DFT results

Q: What does DFT-HSE06 give for BaCa2CdCl8 (barium calcium cadmium chloride) [P2/m, #10]?
A: The theoretical band gap is 5.5 eV.

Q: What does DFT-HSE06 give for C10H14AgNO6S [P2_1, #4]?
A: The theoretical band gap is 3.2 eV.

Q: What does DFT-HSE06 give for Fr2RbCuF6 (francium rubidium copper fluoride) [Fm-3m, #225]?
A: The theoretical band gap is 4.3 eV.

Task: estimate the DFT-r2SCAN result for the Ba-Ga-Sn compound Ba4Ga3Sn [Pmm2, #25].
Answer: theoretical band gap 0.0 eV

Task: estimate the DFT-HSE06 result for Sr2Co2CP2 [C2/m, #12].
Answer: theoretical band gap 0.0 eV

Q: What does r2SCAN+U give for Ba4Sn3MoO12 (barium tin molybdenum oxide) [I4/mmm, #139]?
A: The theoretical band gap is 1.6 eV.

Q: What does DFT-HSE06 give for Pd2AsO4 [P-1]?
A: The theoretical band gap is 0.0 eV.

Q: What does DFT-HSE06 give for europium thiosilicate [P2_1/m, #11]?
A: The theoretical band gap is 2.0 eV.